First-principles data

C1 Ga1 Mn3 (Pm-3m, No. 221) / HISS / total magnetic moment per atom 2.41 μB per atom; vs measured: saturation moment per atom = 0.852 μB (cubic perovskite, ferromagnetic cubic phase)
S2 Te2 V1 W1 (P3m1, No. 156), same cell size and shape as NbWS<sub>2</sub>Te<sub>2</sub> / HSE / total magnetic moment per atom 0.20 μB per atom